interstitial oxygen near the interface between amorphous HfO2 and the underlying amorphous In2O3 (3.0 Å from interface 2 in a-HfO2, coordinated by 3 Hf and 1 O in the 0 charge state and by 3 Hf in the -2 charge state) was studied in HISS (remark: one site in one model; shallow levels aren't counted), where its lowest-formation-energy charge state with the Fermi level at the valence band edge of amorphous In2O3 equals 0.00 e and its stable charge state at the CBM of amorphous In2O3 equals -2 e.